* Mg in place of one Mo atom in the top plane of the Mo(100) surface: rev-vdW-DF2 (remark: this method missed its lab check on pure metals; reference state: run without spin, though it may be magnetic) impurity segregation energy, E(this site) − E(same site type 4.6 Å deep) -2.64 eV
* Cu (Fm-3m), interstitial N at the intrinsic stacking fault on (111): r2SCAN meta-GGA (remark: not checked against measurements) segregation energy for the most stable site in the planar fault, with negative values meaning binding -0.240 eV
* Zn in place of one Si atom in the top plane of the Co/Si-terminated CoSi(100) surface: rev-vdW-DF2 (remark: this method missed its lab check on pure metals) impurity segregation energy, E(this site) − E(same site type 4.4 Å deep) -0.25 eV
* AlAs (F4̄3m), Sb_Al at the (111) intrinsic stacking fault, defect charge of 0: HSE06 on r2SCAN geometries (remark: not checked against measurements) E_seg at the site nearest the fault plane, negative for binding -0.216 eV
* Zr (P63/mmc), interstitial He at the I2 stacking fault on (0001): RPBE on r2SCAN geometries (remark: not checked against measurements) segregation energy for the most stable site in the planar fault, with negative values meaning binding -0.258 eV
* Rh (Fm3̄m), Sc substituting for Rh at the (111) coherent twin boundary: PBEsol on r2SCAN geometries (remark: not checked against measurements) E_seg at the site nearest the fault plane, negative for binding -0.071 eV, segregation energy at the lowest-energy site near the fault (negative = bound) -0.115 eV
* W (Im3̄m), Li substituting for W at the unstable stacking fault for 1/2[111̄] slip on (112): PBEsol on r2SCAN geometries (remark: not checked against measurements) E_seg at the site nearest the fault plane, negative for binding -0.566 eV
* SiC (P6₃mc), sulfur occupying the silicon site at a fault with the (4,1) stacking sequence on the (0001) plane, 4H polytype, Zhdanov notation read towards the Si face, charge state 0: HSE06 on r2SCAN geometries (VASP) (remark: not checked against measurements; a lower structure may be missing) segregation energy at the site closest to the fault plane (relative to the bulk cubic site, negative if bound) -0.094 eV
* Ir (Fm3̄m), Cd substituting for Ir at the unstable stacking fault for 1/6[112̄] slip on (111): r2SCAN meta-GGA (remark: not checked against measurements) E_seg at the site nearest the fault plane, negative for binding -0.333 eV, Δγ per 1% of sites (dilute random solution estimate) -13.6 mJ/m²
* GaN (P6₃mc), substitutional P on the N site at the (101̄0) IDB*, defect charge of 0: HSE06 on r2SCAN geometries (remark: not checked against measurements) E_seg at the site nearest the fault plane, negative for binding 0.205 eV, segregation energy at the lowest-energy site near the fault (negative = bound) -0.018 eV
* AlN (P6₃mc), Al-site Zr at the (112̄0) prism-plane stacking fault, R = 1/2[11̄01], q = +1: r2SCAN meta-GGA (remark: not checked against measurements) E_seg at the site nearest the fault plane, negative for binding -0.172 eV
* TiSi₂ (Fddd), Mo substituting for Ti at the (001) stacking fault, 1/4[110] translation, with b the shortest axis and c the longest: RPBE on r2SCAN geometries (remark: not checked against measurements) E_seg at the site nearest the fault plane, negative for binding -0.071 eV
* Ag (Fm3̄m), S substituting for Ag at the unstable stacking fault for 1/6[112̄] slip on (111): RPBE on r2SCAN geometries (remark: not checked against measurements) E_seg at the site nearest the fault plane, negative for binding -0.067 eV
* Ru (P6₃/mmc), Mg substituting for Ru at the I2 intrinsic stacking fault on (0001): PBEsol on r2SCAN geometries (remark: not checked against measurements; the reference site may not be converged) E_seg at the site nearest the fault plane, negative for binding -0.545 eV
* Al3Sc (Pm-3m), Ti on Al's site at the superlattice intrinsic stacking fault on (111), with a shift of 1/3[-1-12]: PBEsol on r2SCAN geometries (remark: not checked against measurements) E_seg at the site nearest the fault plane, negative for binding -0.187 eV
* TaSi₂ (P6₂22), C substituting for Si at the (0001) stacking fault, R = 1/6[21̄1̄0]: r2SCAN meta-GGA (remark: not checked against measurements) E_seg at the site nearest the fault plane, negative for binding -0.247 eV, segregation energy at the lowest-energy site near the fault (negative = bound) -0.738 eV, Δγ per 1% of sites (dilute random solution estimate) -23.8 mJ/m²
* CdTe (F4̄3m), Ag substituting for Cd at the (111) coherent twin boundary, ortho-twin, in the -1 charge state: r2SCAN meta-GGA (remark: not checked against measurements) dopant segregation energy at the site closest to the fault plane, taken from the side of the polar fault with the lower dopant energy, negative values meaning segregation is favored 0.008 eV, dopant segregation energy at the most favorable site near the fault, taken from the side of the polar fault with the lower dopant energy, negative values meaning segregation is favored 0.000 eV
* GaP (F4̄3m), Ca substituting for Ga at the (110) antiphase boundary, after shear displacement parallel to the boundary plane, starting from the ideal structure, defect charge q = -1: PBEsol on rescaled r2SCAN geometries (VASP) (remark: not checked against measurements; the reference site may not be converged) E_seg at the site nearest the fault plane, negative for binding 0.074 eV, segregation energy at the lowest-energy site near the fault (negative = bound) -0.344 eV
* InAs (F4̄3m), He interstitial at the (111) intrinsic stacking fault, defect charge of 0: HSE06 on r2SCAN geometries (VASP) (remark: not checked against measurements) segregation energy for the most stable site in the planar fault, with negative values meaning binding -0.164 eV
* Ti (P6₃/mmc), H on an interstitial site at the deformation-type I2 stacking fault on (0001): r2SCAN meta-GGA (remark: not checked against measurements) segregation energy for the most stable site in the planar fault, with negative values meaning binding -0.276 eV
* Ru in place of one Si atom 2.7 Å below the Si-terminated IrSi(011) surface, axes b < a < c: BEEF-vdW on rescaled rev-vdW-DF2 geometries (remark: the same calculation in rev-vdW-DF2 missed its lab check on pure metals; a whole plane shifted sideways, so it may depend on the slab's size; reference state: a whole plane shifted sideways, so it may depend on the slab's size) impurity segregation energy, E(this site) − E(same site type 4.5 Å deep) 0.26 eV
* TiN (Fm3̄m), Co substituting for Ti at the unstable stacking fault for 1/2[11̄0] slip on (110): RPBE on r2SCAN geometries (remark: not checked against measurements) E_seg at the site nearest the fault plane, negative for binding -0.599 eV
* Au (Fm3̄m), Sc_Au at the (111) intrinsic stacking fault: PBEsol on rescaled r2SCAN geometries (VASP) (remark: not checked against measurements) E_seg at the site nearest the fault plane, negative for binding 0.015 eV, segregation energy at the lowest-energy site near the fault (negative = bound) -0.008 eV
* Ge (Fd3̄m), O interstitial at an extrinsic (111) SF, defect charge of 0: HSE06 on r2SCAN geometries (VASP) (remark: not checked against measurements) minimum segregation energy over sites in or beside the fault (negative for attraction) -0.077 eV